Simulation summary

formula; space group; case; functional; result
Ca3Pd3Al; Cmcm; -; r2SCAN meta-GGA; "width of the hyperbolic region 0.00 eV; average interband dielectric loss factor ε″ over the 800–2500 nm band 39"
LaMg2Sb2; P-3m1; -; r2SCAN+rVV10; "optical absorption per unit volume of a small spherical particle in water between 400 and 700 nm 8.6 μm²/μm³; optical absorption per unit volume of a small spherical particle in water between 700 and 1350 nm 9.4 μm²/μm³"
Fe2CrSe4; P-1; -; HSE06 hybrid DFT; calculated energy gap 0.8 eV
monoclinic NiCu4Zn3; C2/m; -; r2SCAN meta-GGA; product of resistivity and electron mean free path along the least favourable axis 10.3 ×10⁻¹⁶ Ω m²
tetragonal Ni15IrZn4; P4/mmm; 193Ir Mössbauer spectrum; r2SCAN meta-GGA; Ir isomer shift relative to Ir metal 0.85 mm/s
W2Rh3Ir3; Pm; -; r2SCAN meta-GGA; "W 5d orbital occupancy per atom 4.8; occupied W 5d band center relative to the Fermi level -3.84 eV; Rh 4d orbital occupancy per atom 8.2; occupied Rh 4d band center relative to the Fermi level -3.65 eV; Ir 5d orbital occupancy per atom 7.8; occupied Ir 5d band center relative to the Fermi level -4.02 eV"
orthorhombic La2Pt6ZnP; Pmmn; -; r2SCAN meta-GGA; "Zn 3d orbital occupancy per atom 9.9; occupied Zn 3d band center relative to the Fermi level -7.42 eV; P 3p orbital occupancy per atom 3.5; occupied P 3p band center relative to the Fermi level -5.54 eV"
tetragonal GaNbO4; I-4; -; r2SCAN+rVV10; "Pugh's ratio B/G 0.82; compressional wave velocity 2.43 km/s; transverse acoustic velocity 1.66 km/s; average sound velocity 1.80 km/s; Debye temperature θD 188 K; minimum lattice thermal conductivity 0.39 W/mK"
tetragonal Ba2MgPt4Zn3; P-4m2; -; r2SCAN meta-GGA; "electric field gradient Vzz at Ba -1.63 ×10²¹ V/m²; electric field gradient asymmetry η at the barium nucleus 0.95; magnitude of e²qQ/h at the Ba site 9.31 MHz; max. NQR freq. (Ba) 5.31 MHz; electric field gradient Vzz at Mg 0.70 ×10²¹ V/m²; electric field gradient asymmetry η at the magnesium nucleus 0.00"
monoclinic Na3Ce2ZrSe6; C2/m; -; r2SCAN+rVV10; "b-axis hole effective mass 2.3 m₀; hole effective mass along a direction 15° from [101] 5.1 m₀; hole effective mass along a direction 15° from [10−1] 27 m₀"
rhombohedral Rb3AgTe2; R-3c; -; r2SCAN+rVV10; "Te 5p orbital occupancy per atom 5.2; centre of gravity of the occupied Te 5p states with respect to the top of the valence band -0.59 eV"
triclinic RbC2N7O6; P-1; -; r2SCAN meta-GGA; bulk modulus B 11 GPa